Relaxed structures from a DFT study of Cd on Al's site at the Sb core of the 90° Shockley partial in AlSb (F-43m)

They can include metastable forms and reference structures, such as a clean host or a free molecule. Learned potentials proposed many of the starting structures, and made any amorphous part.

The defect in the dipole's cell (Al287CdSb288, charge +1), relaxed in r2SCAN:
576
Lattice="21.3824 -21.4636 0.0156 23.9224 21.4636 -0.0279 0 0 17.4789" pbc="T T T"
Al 24.747 -17.425 0.013
Sb 24.635 -14.752 0.008
Al 19.6 -13.847 0.009
Sb 11.961 -11.167 0.017
Sb 19.564 -11.165 0.008
Sb 27.092 -11.152 0.003
Al 22.089 -10.277 0.006
Sb 22.124 -7.598 0.007
Sb 29.625 -7.617 0.004
Al 9.377 -6.678 0.014
Al 17.093 -6.694 0.001
Al 24.647 -6.7 0.005
Al 32.138 -6.747 0.024
Sb 32.207 -4.078 0.03
Sb 9.283 -3.991 0.017
Sb 17.218 -4.015 -0.001
Sb 24.772 -4.021 0.002
Al 4.176 -3.125 0.01
Al 19.786 -3.129 0.003
Al 27.301 -3.117 -0.002
Sb 20.148 -0.467 0.001
Al 1.241 0.461 0.011
Sb 23.034 3.125 0
Sb 38.597 3.096 0.008
Sb 15.63 3.263 0
Al 25.579 4.034 0.002
Al 18.133 4.084 0.002
Sb 18.206 6.736 0.01
Sb 25.696 6.711 0.003
Sb 33.328 6.673 0.018
Al 20.71 7.617 0.003
Al 28.237 7.594 0.009
Al 35.876 7.586 -0.003
Sb 13.217 10.256 -0.007
Sb 20.731 10.283 0.008
Sb 28.271 10.279 0.002
Al 15.721 11.13 0.036
Al 23.235 11.187 -0.002
Al 30.803 11.174 0.013
Sb 23.192 13.863 -0.006
Sb 30.775 13.864 -0.005
Al 18.183 14.676 -0.008
Al 25.703 14.758 -0.01
Sb 25.585 17.437 -0.021
Al 20.54 18.316 -0.02
Sb 3.804 -0.453 0.073
Al 8.653 0.463 0.08
Al 33.336 3.97 0.092
Sb 15.688 13.787 0.085
Al 34.733 -3.252 0.202
Al 15.105 0.675 0.286
Sb 35.242 -0.66 0.703
Al 12.719 0.672 1.442
Sb 37.887 -0.67 1.898
Sb 13.317 -3.898 2.03
Al 13.259 -6.609 2.121
Sb 31.285 -0.566 2.131
Al 26.47 0.458 2.111
Al 42.797 0.476 2.147
Sb 11.938 3.176 2.07
Al 7.063 4.092 2.143
Al 9.476 7.639 2.129
Sb 18.489 -18.321 2.187
Al 20.999 -17.418 2.193
Sb 20.871 -14.746 2.191
Sb 28.365 -14.716 2.173
Al 15.771 -13.861 2.193
Al 23.381 -13.853 2.19
Sb 15.761 -11.163 2.187
Sb 23.339 -11.181 2.188
Sb 30.832 -11.176 2.173
Al 33.351 -10.35 2.188
Al 18.298 -10.27 2.195
Al 25.846 -10.282 2.191
Al 10.696 -10.239 2.208
Sb 33.337 -7.707 2.194
Sb 18.336 -7.583 2.201
Sb 25.868 -7.615 2.188
Sb 10.708 -7.523 2.197
Al 20.878 -6.701 2.194
Al 28.38 -6.739 2.184
Sb 28.465 -4.074 2.181
Sb 5.492 -4 2.203
Sb 21.007 -4.021 2.2
Al 38.244 -3.302 2.192
Al 30.966 -3.195 2.196
Al 8.018 -3.06 2.239
Al 15.956 -3.082 2.163
Al 23.553 -3.114 2.186
Sb 23.902 -0.447 2.167
Al 5.094 0.469 2.242
Al 19.018 0.462 2.209
Sb 4.608 3.121 2.181
Sb 19.298 3.127 2.19
Sb 26.849 3.123 2.173
Al 21.816 4.031 2.188
Al 29.44 3.985 2.184
Al 37.203 3.955 2.186
Al 14.389 4.155 2.162
Sb 21.933 6.704 2.188
Sb 29.515 6.68 2.185
Sb 37.163 6.662 2.174
Sb 14.453 6.793 2.191
Al 16.97 7.609 2.196
Al 24.45 7.612 2.187
Al 32.071 7.562 2.227
Sb 16.977 10.262 2.211
Sb 24.488 10.291 2.185
Sb 32.093 10.273 2.197
Al 19.475 11.162 2.192
Al 27.01 11.188 2.185
Sb 19.431 13.829 2.191
Sb 26.982 13.872 2.178
Al 21.923 14.743 2.179
Al 29.505 14.778 2.182
Sb 21.8 17.418 2.166
Al 24.29 18.328 2.161
Sb 23.947 21.002 2.161
Al 35.824 -6.827 2.309
Sb 16.506 -0.45 2.262
Sb 34.61 3.16 2.297
Sb 35.769 -4.177 2.449
Sb 7.698 -0.385 2.407
Cd 33.783 0.538 2.773
Sb 12.77 -0.409 3.979
Al 30.088 0.431 4.243
Al 38.878 0.451 4.202
Sb 14.508 -7.519 4.341
Al 12.144 -3.019 4.269
Sb 27.569 -0.46 4.344
Sb 41.483 -0.457 4.268
Sb 15.563 3.128 4.324
Sb 38.566 3.118 4.348
Al 41.104 4.029 4.339
Al 10.741 4.131 4.284
Sb 10.723 6.781 4.304
Sb 25.565 17.422 4.347
Al 20.543 18.34 4.342
Sb 22.256 -18.332 4.377
Al 24.751 -17.423 4.378
Sb 17.07 -14.753 4.372
Sb 24.627 -14.756 4.375
Al 19.596 -13.858 4.375
Al 27.124 -13.858 4.372
Sb 11.963 -11.179 4.387
Sb 19.566 -11.178 4.374
Sb 27.075 -11.197 4.373
Al 22.09 -10.286 4.374
Al 29.579 -10.326 4.363
Al 14.489 -10.231 4.365
Sb 29.57 -7.678 4.371
Sb 22.127 -7.609 4.374
Al 32.09 -6.889 4.379
Al 17.071 -6.662 4.383
Al 24.646 -6.705 4.372
Al 9.451 -6.561 4.387
Sb 32.067 -4.26 4.366
Sb 39.482 -4.102 4.401
Sb 17.165 -3.971 4.393
Sb 24.767 -4.03 4.369
Sb 9.476 -3.825 4.389
Al 4.149 -3.138 4.376
Al 19.756 -3.11 4.38
Al 27.291 -3.131 4.364
Sb 3.792 -0.465 4.373
Sb 20.13 -0.447 4.44
Al 1.257 0.467 4.351
Al 15.274 0.453 4.429
Al 22.697 0.459 4.381
Sb 23.046 3.124 4.368
Sb 30.698 3.071 4.384
Sb 8.245 3.254 4.354
Al 18.07 4.02 4.369
Al 25.592 4.029 4.357
Sb 18.176 6.689 4.379
Sb 25.71 6.712 4.364
Sb 33.323 6.659 4.449
Al 13.22 7.65 4.372
Al 20.686 7.587 4.371
Al 28.251 7.607 4.363
Al 35.875 7.57 4.368
Sb 13.21 10.293 4.377
Sb 20.717 10.258 4.371
Sb 28.295 10.3 4.364
Al 15.731 11.113 4.402
Al 23.222 11.171 4.369
Al 30.83 11.217 4.373
Sb 15.712 13.759 4.442
Sb 23.181 13.848 4.363
Sb 30.838 13.926 4.36
Al 18.185 14.695 4.386
Al 25.69 14.745 4.359
Al 33.329 3.949 4.478
Al 34.481 -3.296 4.656
Al 8.805 0.668 4.662
Sb 33.957 -0.721 5.296
Al 11.184 0.667 5.81
Sb 31.291 -0.689 6.341
Sb 11.921 3.171 6.449
Sb 15.77 -11.153 6.545
Sb 30.833 -11.179 6.547
Al 13.255 -6.608 6.546
Sb 13.31 -3.894 6.536
Al 30.933 -3.316 6.546
Sb 37.883 -0.512 6.456
Al 26.434 0.478 6.543
Al 42.773 0.462 6.451
Al 21.806 4.017 6.55
Al 29.404 4.016 6.535
Al 14.413 4.056 6.516
Sb 14.441 6.716 6.538
Al 9.482 7.63 6.504
Al 24.448 7.599 6.548
Al 27.008 11.172 6.549
Sb 26.972 13.856 6.541
Al 21.924 14.747 6.545
Al 29.495 14.754 6.54
Sb 21.805 17.426 6.528
Al 24.295 18.337 6.53
Sb 23.958 21.014 6.501
Sb 18.468 -18.333 6.554
Al 20.984 -17.429 6.561
Sb 20.861 -14.755 6.564
Sb 28.365 -14.713 6.571
Al 23.374 -13.863 6.563
Al 15.796 -13.844 6.557
Sb 23.33 -11.19 6.563
Al 18.306 -10.271 6.557
Al 25.838 -10.293 6.556
Al 33.343 -10.328 6.579
Al 10.696 -10.243 6.571
Sb 33.335 -7.682 6.587
Sb 18.345 -7.589 6.553
Sb 25.855 -7.628 6.56
Sb 10.708 -7.529 6.568
Al 35.848 -6.866 6.649
Al 28.368 -6.768 6.559
Al 20.885 -6.704 6.557
Sb 28.422 -4.109 6.562
Sb 5.469 -4.029 6.552
Sb 21.014 -4.027 6.554
Al 38.215 -3.192 6.563
Al 7.988 -3.086 6.556
Al 15.923 -3.051 6.601
Al 23.558 -3.12 6.556
Sb 23.904 -0.455 6.565
Al 4.915 0.472 6.585
Al 18.838 0.458 6.617
Sb 4.604 3.137 6.55
Sb 19.277 3.112 6.556
Sb 26.828 3.138 6.551
Al 37.28 4.011 6.572
Al 7.072 4.096 6.568
Sb 21.927 6.695 6.554
Sb 29.499 6.703 6.557
Sb 37.193 6.7 6.55
Al 16.949 7.587 6.563
Al 32.044 7.603 6.598
Sb 16.97 10.245 6.585
Sb 24.484 10.279 6.55
Sb 32.083 10.301 6.57
Al 19.473 11.137 6.557
Sb 19.443 13.801 6.554
Sb 35.814 -4.225 6.729
Sb 7.418 -0.454 6.659
Sb 34.747 3.081 6.692
Sb 16.223 -0.379 6.767
Al 35.455 0.488 7.076
Sb 11.148 -0.438 8.338
Al 11.808 -3.05 8.631
Al 30.33 0.445 8.623
Al 39.148 0.436 8.587
Al 10.75 4.113 8.642
Sb 22.254 -18.335 8.745
Sb 24.636 -14.751 8.747
Sb 17.069 -14.747 8.747
Al 19.596 -13.851 8.75
Al 27.122 -13.812 8.743
Sb 19.561 -11.169 8.748
Sb 27.093 -11.151 8.743
Al 14.495 -10.268 8.735
Al 22.087 -10.278 8.747
Al 29.606 -10.28 8.732
Sb 14.536 -7.57 8.709
Sb 22.122 -7.599 8.748
Sb 29.625 -7.615 8.744
Al 17.09 -6.698 8.742
Al 24.647 -6.701 8.746
Sb 39.477 -4.13 8.721
Sb 17.216 -4.018 8.74
Sb 24.77 -4.022 8.747
Al 4.176 -3.124 8.747
Al 19.784 -3.131 8.745
Al 27.298 -3.117 8.74
Sb 20.145 -0.468 8.743
Sb 27.734 -0.454 8.671
Sb 41.662 -0.47 8.676
Al 1.243 0.461 8.744
Al 22.678 0.463 8.73
Sb 8.303 3.136 8.725
Sb 23.034 3.125 8.739
Sb 30.698 3.104 8.71
Sb 38.59 3.081 8.745
Sb 15.63 3.262 8.739
Al 25.578 4.036 8.735
Al 41.11 4.035 8.725
Al 18.133 4.084 8.74
Sb 18.206 6.736 8.747
Sb 25.694 6.712 8.741
Sb 10.716 6.761 8.686
Al 13.224 7.606 8.723
Al 20.71 7.616 8.74
Al 28.234 7.593 8.744
Al 35.871 7.57 8.736
Sb 13.218 10.253 8.731
Sb 20.731 10.282 8.745
Sb 28.27 10.278 8.74
Al 23.236 11.186 8.735
Sb 23.193 13.863 8.73
Sb 30.773 13.866 8.736
Al 18.188 14.672 8.731
Al 25.703 14.757 8.727
Sb 25.586 17.436 8.715
Al 20.548 18.313 8.718
Al 24.749 -17.424 8.752
Sb 11.958 -11.18 8.76
Al 32.139 -6.75 8.765
Al 9.376 -6.678 8.755
Sb 32.198 -4.076 8.764
Sb 9.283 -3.991 8.757
Sb 3.804 -0.453 8.81
Al 8.654 0.463 8.818
Al 33.309 3.94 8.817
Sb 33.325 6.648 8.772
Al 15.726 11.114 8.775
Al 30.8 11.177 8.756
Sb 15.7 13.767 8.823
Al 34.725 -3.278 8.955
Al 15.105 0.674 9.024
Sb 35.274 -0.673 9.516
Al 12.719 0.672 10.18
Sb 37.921 -0.672 10.679
Sb 13.314 -3.9 10.769
Sb 11.938 3.175 10.809
Sb 18.494 -18.322 10.925
Al 21.004 -17.416 10.931
Sb 20.874 -14.744 10.93
Sb 28.366 -14.717 10.912
Al 15.752 -13.893 10.933
Al 23.384 -13.849 10.929
Sb 15.748 -11.188 10.927
Sb 23.344 -11.175 10.928
Sb 30.832 -11.177 10.913
Al 33.352 -10.356 10.927
Al 18.288 -10.284 10.935
Al 25.853 -10.273 10.93
Al 10.694 -10.244 10.948
Sb 33.34 -7.712 10.932
Sb 18.33 -7.593 10.941
Sb 25.881 -7.602 10.928
Sb 10.707 -7.527 10.937
Al 20.873 -6.706 10.935
Al 28.395 -6.72 10.924
Al 13.257 -6.612 10.861
Sb 5.491 -3.998 10.941
Sb 21.004 -4.024 10.942
Sb 28.491 -4.045 10.922
Al 38.265 -3.316 10.934
Al 31.007 -3.181 10.944
Al 15.953 -3.083 10.903
Al 23.549 -3.115 10.929
Sb 31.336 -0.505 10.874
Sb 23.895 -0.447 10.911
Al 19.013 0.463 10.948
Al 26.46 0.464 10.855
Al 42.811 0.477 10.877
Sb 4.609 3.121 10.919
Sb 19.298 3.128 10.929
Sb 26.839 3.127 10.913
Al 37.182 3.885 10.928
Al 21.816 4.032 10.927
Al 29.425 3.992 10.921
Al 7.064 4.092 10.881
Al 14.389 4.154 10.901
Sb 37.133 6.608 10.914
Sb 21.931 6.705 10.927
Sb 29.508 6.684 10.925
Sb 14.454 6.792 10.931
Al 9.476 7.638 10.868
Al 16.973 7.603 10.936
Al 24.448 7.613 10.926
Sb 24.486 10.292 10.924
Sb 32.091 10.269 10.937
Al 19.477 11.159 10.931
Al 27.009 11.187 10.924
Sb 19.436 13.826 10.929
Sb 26.98 13.871 10.917
Al 21.927 14.74 10.918
Al 29.503 14.781 10.921
Sb 21.806 17.414 10.903
Al 24.294 18.327 10.899
Sb 23.957 21.001 10.896
Al 35.836 -6.861 11.045
Al 8.017 -3.06 10.977
Sb 16.502 -0.451 11.002
Al 5.095 0.469 10.979
Al 32.064 7.557 10.967
Sb 16.981 10.255 10.953
Sb 7.699 -0.385 11.145
Sb 34.533 3.033 11.059
Sb 35.797 -4.212 11.171
Al 33.786 0.45 11.413
Sb 12.768 -0.408 12.719
Al 12.142 -3.019 13.008
Sb 41.522 -0.46 13.005
Al 30.1 0.451 13.011
Al 38.938 0.457 12.964
Al 10.741 4.13 13.023
Sb 10.724 6.78 13.043
Sb 22.259 -18.331 13.115
Al 24.753 -17.421 13.117
Sb 17.07 -14.754 13.111
Sb 24.63 -14.754 13.114
Al 19.597 -13.857 13.113
Al 27.126 -13.856 13.111
Sb 11.96 -11.19 13.124
Sb 19.566 -11.178 13.113
Sb 27.078 -11.194 13.112
Al 22.091 -10.285 13.113
Al 29.582 -10.323 13.101
Al 14.485 -10.238 13.103
Sb 29.575 -7.672 13.11
Sb 22.13 -7.607 13.112
Sb 14.505 -7.525 13.08
Al 32.097 -6.893 13.117
Al 17.068 -6.666 13.121
Al 24.651 -6.702 13.111
Al 9.45 -6.561 13.125
Sb 32.087 -4.26 13.108
Sb 39.492 -4.108 13.147
Sb 17.162 -3.974 13.132
Sb 24.774 -4.027 13.108
Sb 9.474 -3.825 13.128
Al 4.149 -3.137 13.116
Al 19.752 -3.111 13.119
Al 27.3 -3.127 13.106
Sb 3.795 -0.464 13.112
Sb 27.584 -0.455 13.075
Al 1.262 0.468 13.089
Al 22.688 0.461 13.121
Sb 15.563 3.128 13.064
Sb 23.044 3.125 13.109
Sb 30.672 3.087 13.135
Sb 38.572 3.114 13.092
Sb 8.245 3.254 13.094
Al 18.07 4.02 13.11
Al 25.589 4.034 13.101
Al 41.11 4.031 13.075
Sb 18.176 6.689 13.122
Sb 25.707 6.716 13.105
Al 13.22 7.648 13.111
Al 20.686 7.587 13.112
Al 28.247 7.607 13.107
Al 35.872 7.557 13.109
Sb 13.212 10.291 13.116
Sb 20.718 10.257 13.112
Sb 28.293 10.301 13.104
Al 15.735 11.104 13.143
Al 23.222 11.171 13.11
Al 30.827 11.221 13.109
Sb 23.182 13.847 13.104
Sb 30.836 13.929 13.098
Al 18.192 14.689 13.126
Al 25.69 14.744 13.099
Sb 25.566 17.421 13.087
Al 20.553 18.333 13.083
Sb 20.122 -0.447 13.179
Al 15.272 0.454 13.17
Sb 33.323 6.638 13.178
Sb 15.72 13.749 13.185
Al 34.511 -3.31 13.349
Al 33.302 3.927 13.253
Al 8.803 0.668 13.4
Sb 34.007 -0.688 13.887
Al 11.183 0.667 14.552
Sb 31.35 -0.673 15.069
Sb 37.926 -0.51 15.185
Al 42.791 0.466 15.197
Sb 11.92 3.171 15.189
Al 9.482 7.631 15.243
Sb 23.969 21.014 15.241
Sb 18.472 -18.33 15.291
Al 20.987 -17.427 15.298
Sb 20.864 -14.752 15.302
Sb 28.365 -14.713 15.31
Al 23.376 -13.86 15.301
Al 15.797 -13.843 15.298
Sb 15.77 -11.152 15.284
Sb 23.334 -11.186 15.301
Sb 30.834 -11.179 15.286
Al 18.307 -10.27 15.296
Al 25.842 -10.288 15.295
Al 33.344 -10.328 15.318
Al 10.696 -10.243 15.307
Sb 33.336 -7.683 15.327
Sb 18.345 -7.588 15.291
Sb 25.862 -7.621 15.298
Sb 10.707 -7.528 15.305
Al 28.377 -6.758 15.299
Al 20.886 -6.703 15.295
Al 13.255 -6.608 15.283
Sb 28.444 -4.095 15.299
Sb 5.469 -4.028 15.293
Sb 21.014 -4.027 15.29
Sb 13.309 -3.894 15.274
Al 30.963 -3.305 15.29
Al 38.218 -3.191 15.302
Al 7.988 -3.086 15.296
Al 15.922 -3.051 15.34
Al 23.558 -3.119 15.293
Sb 23.903 -0.454 15.296
Al 4.913 0.473 15.325
Al 26.433 0.479 15.275
Sb 4.604 3.138 15.29
Sb 19.277 3.112 15.297
Sb 26.825 3.139 15.294
Al 21.805 4.018 15.291
Al 29.4 4.018 15.306
Al 37.281 4.011 15.315
Al 7.073 4.096 15.308
Al 14.413 4.056 15.257
Sb 14.441 6.717 15.279
Sb 21.927 6.695 15.296
Sb 29.499 6.705 15.299
Sb 37.195 6.7 15.292
Al 16.949 7.588 15.307
Al 24.447 7.6 15.292
Al 32.045 7.605 15.329
Sb 16.969 10.246 15.331
Sb 24.484 10.28 15.292
Sb 32.083 10.302 15.3
Al 19.474 11.136 15.299
Al 27.008 11.173 15.29
Sb 19.443 13.799 15.298
Sb 26.972 13.856 15.282
Al 21.925 14.746 15.287
Al 29.495 14.754 15.28
Sb 21.806 17.424 15.274
Al 24.296 18.336 15.272
Al 35.846 -6.857 15.376
Sb 7.418 -0.454 15.4
Al 18.835 0.459 15.358
Sb 34.749 3.074 15.433
Sb 35.81 -4.214 15.453
Sb 16.221 -0.378 15.507
Al 35.494 0.477 15.758
Sb 11.148 -0.439 17.08
Al 39.159 0.448 17.331
Sb 14.538 -7.564 17.447
Al 11.809 -3.05 17.37
Sb 27.736 -0.456 17.389
Sb 41.668 -0.466 17.413
Al 30.339 0.437 17.388
Al 10.75 4.114 17.382
Sb 10.716 6.762 17.425
Sb 22.252 -18.335 17.485
Sb 17.076 -14.74 17.487
Al 27.122 -13.812 17.482
Al 14.499 -10.259 17.473
Al 29.605 -10.28 17.471
Sb 39.469 -4.129 17.465
Al 22.683 0.463 17.467
Sb 8.303 3.137 17.466
Sb 30.724 3.099 17.459
Al 41.113 4.042 17.461
Al 13.224 7.609 17.463
